Calculations on the V_Al–He complex in gold dialuminide in Fm-3m with RPBE on rescaled r²SCAN geometries (remark: not checked against measurements; a site further from the vacancy may bind it more) yield a log₁₀ cv for 50% He trapping at 100 °C (cv in vacancies per host atom) of -1.8, a log₁₀ cv for 50% He trapping at 400 °C (cv in vacancies per host atom) of -1.5 and a log₁₀ cv for 50% He trapping at 800 °C (cv in vacancies per host atom) of -1.4.
With PBEsol + harmonic transition-state theory on rescaled r²SCAN geometries and vibrations, we obtain for interstitial fluorine diffusion in tungsten mononitride in Pm-3m (stable configuration: substitutional F on the N sublattice plus the ejected N atom) (remark: not checked against measurements; the lowest interstitial has a host atom off its site, which may take a high barrier to reach; in the undisturbed crystal it would dissolve less, bind to vacancies much more strongly and perhaps move faster; a lower path may have been missed; most of the impurity would be trapped at vacancies, so a measured diffusivity would be lower; reaching this path from the most stable site may cost more) a log10 diffusivity (m²/s, T = 100 °C) of -66.0, a log10 diffusivity (m²/s, T = 400 °C) of -39.5, a log10 diffusivity (m²/s, T = 800 °C) of -27.3 and a log₁₀[D₀/(m² s⁻¹)] at 400 °C of -6.6.
With HSE06-D3(BJ)//r²SCAN+rVV10, we obtain for the etch step HF(g) → F (on 1 Ga) + H (on 1 O) (HF splitting its H-F bond, starting over Ga and O) on hydroxylated β-Ga2O3(010) with surface densities of 5.8 nm⁻² terminal OH and 5.8 nm⁻² bridging OH (cell area 1.37 nm²) a calculated electronic band gap of the thin slab prior to the step, with surface states included of 4.62 eV, a highest occupied orbital energy of the initial slab on the absolute vacuum scale of -7.80 eV, an E_LUMO (slab, before reaction, vs. vacuum) of -3.17 eV, a calculated electronic gap of the thin slab model at the TS geometry, counting surface states of 4.64 eV and a calculated band gap of the thin slab with adsorbed products, including surface states of 4.66 eV.
With r2SCAN, we obtain for an In atom (neighbours O at 2.08, 2.11, 2.24, 2.26, 2.27 and 2.29 Å; nearest metal In at 3.07 Å; 2.6 Å from the defect) at interstitial H (charge +1; as a hydroxyl; nearest metals In at 2.4 Å, Zn at 2.5 Å, In at 2.6 Å, In at 2.7 Å and In at 3.0 Å) in amorphous In-Ga-Zn oxide (In:Ga:Zn = 5:1:6) (remark: such values missed their lab check, which had only other elements; a learned potential made the glass) a ¹¹⁵In NMR quadrupolar coupling parameter C_Q of -241 MHz and an EFG tensor asymmetry of 0.26.
Calculations on a surface C atom (bonded to 3 H, and to C of the adsorbate; 0.2 Å above the adsorbate-free surface's top heavy atom) beside reacted MeCHO (turned into C3H7O (with CH3 from the slab, on Si)) on amorphous SiO2 slab with 2.1 –OSiMe3/nm² and 2.1 OH/nm² on its surface (surface coverage 0.69 nm⁻²) with r²SCAN on r²SCAN+rVV10 geometries (remark: one small patch, and a learned potential made the glass; the surface is metastable, as it has a lower form; other products may be lower) yield a ground-state q_Bader(C) of 0.10 e and a C Bader charge (core-hole state, incl. hole charge) of -1.12 e.
With HSE06-D3(BJ)//r²SCAN+rVV10, we obtain for the etch step (*Ge)2(*GeH)GeH + N2O(g) → (*Ge)2GeH-O-*GeH + N2(g) (N2O inserting O into the Ge-Ge dimer bond) on Ge(100)-(2×1):H with one H per dimer atom (cell area 1.28 nm²) (remark: its k-points omit Γ, so the gap may be too wide) an E_LUMO − E_vac of the slab (after the step, any gaseous product desorbed) of -3.40 eV.
With r²SCAN with half a core hole, we obtain for an O atom (neighbours Ga at 1.83 Å (which has 4 O), Zn at 1.90 Å (3 O), In at 2.08 Å (6 O); 2.93 Å from the defect) at an O vacancy (charge 0; the missing O was bonded to 2 Ga and 2 Zn; nearest metals Ga at 1.5 Å, Ga at 1.6 Å, Zn at 2.5 Å, Zn at 3.3 Å and Zn at 3.6 Å) in InGaZnO4 in a low-density amorphous state at 5.24 g/cm³ (remark: such values missed their lab check; a learned potential made the glass) a defect-induced shift of the same atom's O K-edge onset of -0.40 eV and an O K-edge absorption centroid shift relative to the same atom without the defect of -0.08 eV.
With RPBE on r²SCAN geometries, we obtain for aluminum diffusion via vacancies in hafnium(IV) carbide in Fm-3m (substituting for Hf, as a complex with a vacant Hf site) (remark: the same calculation in r2SCAN missed its lab check; a lower path may be missing) an activation energy of diffusion at a fixed vacancy concentration of 3.54 eV.
With HSE06, we obtain for a silicon vacancy near the interface of HfO2/SiO2 on Si0.75Ge0.25(001) coherently strained to Si (interface 4, lower (001) surface of Si0.75Ge0.25 adjoining SiO2: site 4.5 Å within Si0.75Ge0.25, bonded to 1 Ge + 3 Si) (remark: one site in one model; includes a wider rearrangement of the stack; not converged with the cell's size; this method missed its lab check) a defect level above the Si0.75Ge0.25 VBM for a change of charge from 0 to -1 with atoms frozen in the initial-state geometry of 0.53 eV, a relaxation energy after the vertical transition from charge 0 to -1 of 0.19 eV, a defect level above the Si0.75Ge0.25 VBM for a change of charge from -1 to 0 with atoms frozen in the initial-state geometry of 0.16 eV, a relaxation energy after the vertical transition from charge -1 to 0 of 0.18 eV and a mass-weighted distortion ΔQ (0/-1) of 2.7 amu^½ Å.
Calculations on the reaction Ni(CH2CHCH2)2(g) + 3 [Al(CH3)2Cl]2(g) + 5/2 H2(g) → NiAl(s) + 2 Al(CH2CHCH2)(CH3)2(g) + 3 Al(CH3)Cl2(g) + 5 CH4(g) with ωB97M-V with measured sublimation enthalpies and rev-vdW-DF2's formation energy of the solid (remark: this method missed its lab check) yield a ΔH_298K for the reaction of -1.01 eV.
With HSE06, we obtain for C on O's site next to Zn on Al's site in α-Al2O3 in R-3c (charge -1, spin 1, about C1 symmetry, nucleus: Al with 5 O at 1.86 to 1.97 Å and 1 C at 2.07 Å, 2.07 Å from the atom with the most spin) (remark: the isotropic part lacks core polarization) a smallest-magnitude principal component of A(²⁷Al) of 31.6 MHz, an intermediate-magnitude principal component of A(²⁷Al) of 31.9 MHz and a ²⁷Al principal hyperfine constant Aii (largest in magnitude) of 49.9 MHz.
Calculations on Ti-site P in amorphous Ti38B25N37 (arithmetic mean over sites) with r2SCAN (remark: a learned potential made the glass) yield a Bader charge of P of 0.30 e, a Bader region volume of the P atom of 16.5 Å^3, a magnetic moment on P of 0 μ_B and a nearest-neighbor distance of P of 1.75 Å.